Simulation summary

According to DFT-PBEsol, orthorhombic ordered Sn<sub>0.125</sub>Si<sub>0.875</sub> [Pmm2] has a S-wave velocity of the polycrystalline material of 4.216 km/s and a Θ<sub>D</sub> (elastic) of 499.8 K.

At the DFT-HSE06 level, tetragonal europium rhodium silicide (EuRhSi) [P4/nmm] (remark: doubtful: it relaxed to a cell whose proportions differ from the given one's by over 8%) shows a S-wave velocity of the polycrystalline material of 2.273 km/s and a Θ<sub>D</sub> (elastic) of 263.0 K.

According to DFT-PBEsol, hexagonal intermetallic PtAg<sub>5</sub> [P-6m2] has a S-wave velocity of the polycrystalline material of 1.858 km/s and a Θ<sub>D</sub> (elastic) of 245.8 K.

According to SevenNet-l3i5 (machine-learned potential), monoclinic ordered Sc<sub>3</sub>Bi<sub>2</sub>Se<sub>0.5</sub>S<sub>0.5</sub> [C2/m] has a S-wave velocity of the polycrystalline material of 2.090 km/s and a Θ<sub>D</sub> (elastic) of 239.8 K.